First-principles data

r²SCAN gives LiPdGaF6 (P-31c) an elastic constant (C11) of 135 GPa, an elastic constant (C12) of 60.5 GPa, an elastic constant (C13) of 67.2 GPa, an elastic constant (C33) of 112 GPa, an elastic constant (C44) of 54.6 GPa and an elastic constant (C15) of 16.5 GPa.
r²SCAN predicts that Nd2W2O7(TeO3)2 (P-1) has an elastic constant (C45) of 1.5 GPa, an elastic constant (C46) of 1.5 GPa and an elastic constant (C56) of -6.2 GPa.